Calculated properties

A Zn atom (with a share of the trapped electrons; neighbours O at 1.95, 1.95 and 2.03 Å; nearest metal Zn at 2.69 Å; 2.57 Å from the defect) at interstitial H (charge -1; as a hydroxyl; nearest metals Zn at 2.4 Å, Zn at 2.6 Å, Zn at 2.7 Å, Zn at 2.9 Å and Zn at 3.0 Å) in amorphous oxide of In and Zn in the atomic ratio 1:5 was studied in DFT-r2SCAN (remark: a learned potential made the glass; it may ionize in a larger cell; metals trap two of the electrons, and in HSE06 such forms are almost never as stable as charge +1), where its gain of s electrons in the atom's sphere (relative to the same atom without the defect) equals 0.06. Within DFT-r2SCAN, an In atom (with a share of the trapped electrons; neighbours O at 2.03, 2.26 and 2.30 Å; nearest metal Ga at 2.66 Å; 1.45 Å from the defect) at an O vacancy (charge 0; the missing O was bonded to 2 In and 1 Ga; nearest metals In at 1.4 Å, Ga at 1.8 Å, In at 2.9 Å, In at 3.3 Å and Zn at 3.5 Å) in amorphous mixed oxide of indium, gallium and zinc in the atomic proportions 3:1:1 (remark: a learned potential made the glass; includes a lasting rearrangement of the glass) is found to have a gain of s electrons in the atom's sphere (relative to the same atom without the defect) of 0.20. Within DFT-r2SCAN, a Zn atom (with a share of the trapped electrons; neighbours O at 1.96, 2.02 and 2.03 Å; nearest metal Zn at 2.51 Å; 2.81 Å from the defect) at interstitial H (charge -1; as a hydroxyl; nearest metals Zn at 2.3 Å, Zn at 2.3 Å, Zn at 2.6 Å, Zn at 2.7 Å and In at 2.8 Å) in amorphous In-Ga-Zn oxide (In:Ga:Zn = 1:3:6) (remark: a learned potential made the glass; metals trap two of the electrons, and in HSE06 such forms are almost never as stable as charge +1) is found to have a gain of s electrons in the atom's sphere (relative to the same atom without the defect) of 0.06. A Ga atom (with a share of the trapped electrons; neighbours O at 1.88, 1.97, 1.97 and 2.19 Å; nearest metal Ga at 2.41 Å; 3.28 Å from the defect) at interstitial H (charge -1; as a hydroxyl; nearest metals Ga at 2.4 Å, Ga at 2.5 Å, Ga at 2.7 Å, Ga at 3.3 Å and Ga at 3.3 Å) in amorphous form of Ga2O3 was studied in DFT-r2SCAN (remark: a learned potential made the glass; metals trap two of the electrons; includes a lasting rearrangement of the glass), where its gain of s electrons in the atom's sphere (relative to the same atom without the defect) equals 0.13. A Ga atom (with a share of the trapped electrons; neighbours O at 1.86, 1.94, 1.97 and 2.02 Å; nearest metal Ga at 2.60 Å; 1.61 Å from the defect) at an O vacancy (charge 0; the missing O was bonded to 3 Ga; nearest metals Ga at 1.4 Å, Ga at 1.6 Å, Ga at 2.0 Å, Ga at 2.8 Å and Zn at 3.1 Å) in amorphous Ga-Zn oxide (Ga:Zn = 5:1) was studied in DFT-r2SCAN (remark: a learned potential made the glass), where its gain of s electrons in the atom's sphere (relative to the same atom without the defect) equals 0.05.